Simulation summary

According to r2SCAN+rVV10, a neutral Mg atom on In's site in bare InP(001)(2×4) mixed-dimer surface (2.77 nm² slab cell) has an average magnesium–host bond length in the first atomic layer of the surface of 3.04 angstrom, a mean length of the Mg atom's bonds to the host (in the second atomic layer (a fourfold site next to one cation)) of 2.85 Å, a mean length of the Mg atom's bonds to the host (in the second atomic layer (a fourfold site next to two cations)) of 2.72 Å, a mean length of the Mg atom's bonds to the host (in the second atomic layer (a threefold site next to one cation)) of 2.64 Å, a mean length of the Mg atom's bonds to the host (in the fourth atomic layer) of 2.57 Å and a mean distance from magnesium in the sixth atomic layer to its bonded host neighbours of 2.53 angstrom.
According to r2SCAN+rVV10, a neutral Mg atom on Ga's site in H-covered GaN(0001)-2×2 with N adatoms (1.05 nm² cell) (remark: the dopant has lost some of that site's bonds; the polar slab has an unscreened field) has a mean length of the Mg atom's bonds to the host (in the top atomic layer (a site that bears an adatom)) of 2.02 Å.